First-principles data

Crystal; Symmetry; Method; Formation energy [eV/atom]; experiment
cubic BiNa3; -; r²SCAN+rVV10; -0.49; BiNa3 (hexagonal, P63/mmc): formation enthalpy = -45.5 kcal/mol (298 K)
Fe3Ta2V; P6_3/mmc, No. 194; DFT (r2SCAN); -0.14; -
As2EuPa; R-3m, No. 166; r²SCAN+rVV10; -1.41; -
Ca2CdSb2; Pnma, No. 62; r²SCAN+rVV10; -0.96; -
Ge2SSc3; Immm, No. 71; DFT (r2SCAN); -1.25; -
Ba6Si2O; P21/c; DFT (r2SCAN); -0.86; -
C13H13ClN4O; P-1, No. 2; r²SCAN+rVV10; -0.11; -
NiRuSi2; P2_1, No. 4; DFT (r2SCAN); -0.59; -
BLa2Ru2Si2; C2/m, No. 12; DFT (r2SCAN); -0.82; -
C8H16N2O3; P-1; r²SCAN+rVV10; -0.39; -
BaCu(SO4)2; P-1; r²SCAN+U; -1.91; -
Cs2CeNp2S6; C2/m; r²SCAN+rVV10; -1.99; -
Ag3BiTe4; Pmn2_1, No. 31; r²SCAN+rVV10; 0.02; -
InIrSr; C2/m, No. 12; DFT (r2SCAN); -0.49; -
NpO6Sr2Zr; C2/m, No. 12; DFT (r2SCAN); -3.49; -
AlMn5Pt6; Cmmm, No. 65; DFT (r2SCAN); -0.80; -